r2SCAN predicts that YP5O14 (Pnma) has a Pugh's ductility index (B/G) of 2.00, a compressional wave velocity of 6.23 km s⁻¹, a transverse sound velocity of 3.41 km s⁻¹, an average speed of sound of 3.80 km s⁻¹, a θD of 488 K and a minimum lattice contribution to the thermal conductivity of 1.3 W/mK.
r2SCAN+U gives Sr2NiPtO6 (Cm) a total magnetic moment per atom of 0.00 μB/atom.
r2SCAN+rVV10 predicts that orthorhombic TaAsPCl₁₃ (No. 36) has a mean atoms-in-molecules (AIM) basin volume for Ta of 10.7 Å3, a mean atoms-in-molecules (AIM) basin volume for As of 18.3 Å3, a mean atoms-in-molecules (AIM) basin volume for P of 5.8 Å3 and a mean atoms-in-molecules (AIM) basin volume for Cl of 30.8 Å3.
r2SCAN+rVV10 gives monoclinic MnC₆N₂H₄Br₂ (No. 4) a 3d-projected electron count per Mn site in the occupied bands of 5.2, an occupied Mn 3d band center relative to the valence band maximum of -2.24 eV, a 2p-projected electron count per C site in the occupied bands of 2.4, an occupied C 2p band center relative to the valence band maximum of -6.05 eV, a 2p-projected electron count per N site in the occupied bands of 3.4 and an occupied N 2p band center relative to the valence band maximum of -5.37 eV.
r2SCAN+rVV10 gives tetragonal Ag₄HfSe₄ (No. 121) a 4d-projected electron count per Ag site in the occupied bands of 9.8, an occupied Ag 4d band center relative to the valence band maximum of -3.52 eV, a 5d-projected electron count per Hf site in the occupied bands of 3.0, a 4p-projected electron count per Se site in the occupied bands of 4.7 and an occupied Se 4p band center relative to the valence band maximum of -2.83 eV.
r2SCAN predicts that Sc2Ti4Ni3N3 (C2/c) has a principal component of the electric field gradient at the scandium site of 0.88 ×10²¹ V/m², an asymmetry parameter of the electric field gradient at Sc of 0.47, an absolute value of the nuclear quadrupole coupling constant of scandium of 4.70 MHz and a highest NQR transition frequency for Sc of 0.983 MHz.
HSE06 predicts that tetragonal KNa₂CoO₄ (No. 121) has a calculated smallest direct gap of 2.35 eV.
r2SCAN predicts that trigonal CaAl₂Ge₂ (No. 164) has an αs (opaque sample) of 57 %, a T_lum (film thickness 10 nm) of 25 %, a spectral extent of optical hyperbolicity of 0.00 eV and an average interband ε₂ between 800 and 2500 nm of 0.58.
r2SCAN gives trigonal Ba₃CaRe₂N₆ (No. 164) a me* of 1.30 m0.
r2SCAN predicts that rhombohedral SrPd₄CuIn₂ (No. 166) has a real part of the relative permittivity at 633 nm of -7.8 and an imaginary part of the relative permittivity at 633 nm of 10.
r2SCAN predicts that orthorhombic BaPtIn₄ (No. 51) has a mean atoms-in-molecules (AIM) basin volume for Ba of 28.9 Å3, a mean atoms-in-molecules (AIM) basin volume for Pt of 25.9 Å3 and a mean atoms-in-molecules (AIM) basin volume for In of 26.0 Å3.
r2SCAN gives NbV4Ga (Cmmm) a Nb 4d PDOS at EF (states/eV/Nb atom) of 0.44, a V 3d PDOS at EF (states/eV/V atom) of 1.05, a Ga 4s PDOS at EF (states/eV/Ga atom) of 0.043 and a Ga 4p PDOS at EF (states/eV/Ga atom) of 0.16.